According to DFT (r2SCAN), Zr on Si's site near Si on Co's site in cubic cobalt disilicide (Fm3̄m, #225) (remark: not checked against measurements) has a formation energy relative to that of off-center Zr on Co's site of -0.31 eV.